| Formula | Space group | Functional | Result |
|---|---|---|---|
| C<sub>10</sub>H<sub>12</sub>Br<sub>2</sub>O<sub>2</sub> | P-1 | r2SCAN+rVV10 | electron mass (at 4° from the normal to the ac plane) 0.72 m_e; electron mass (at 2° from a) 16 m_e |
| C<sub>17</sub>H<sub>15</sub>N<sub>7</sub>O | P-1 | r2SCAN+rVV10 | hole mass (at 10° from [1−11]) 1.7 m_e; hole mass (at 18° from the normal to the ac plane) 12 m_e |
| FrTa(AsO<sub>4</sub>)<sub>2</sub> | C2/m | r2SCAN | electron mass (along b) 0.63 m_e; electron mass (along a) 0.92 m_e |
| SbAs2 | C2/m | r2SCAN+rVV10 | mean Bader charge (Sb) 0.16 e; mean Bader charge (As) -0.08 e |
| Zr<sub>3</sub>Ir<sub>2</sub>CuZn<sub>2</sub>Al | Amm2 | r2SCAN | interband ε2 (3 eV) 14; interband ε2 (5 eV) 10 |
| Ti<sub>5</sub>NbRh<sub>6</sub> | Immm | r2SCAN | unscreened plasma energy of free electrons 3.46 eV; least unscreened plasma energy over polarisations 3.24 eV; lowest plasmon 11.38 eV; plasmonic quality −ε1/ε2 at 633 nm 0.05; sunlight absorbed by an opaque piece 39 %; daylight through a 10 nm film 19 % |
| FrPd<sub>2</sub>F<sub>5</sub> | Imma | r2SCAN | electrons per atom (filled shells, Pd 4d) 8.4; band centre from the valence band top (filled shells, Pd 4d) -2.24 eV; electrons per atom (filled shells, F 2p) 5.6; band centre from the valence band top (filled shells, F 2p) -4.76 eV |
| PdO2 | R-3m | HSE06 | computed least direct gap 3.01 eV; computed band gap with spin-orbit coupling 2.67 eV |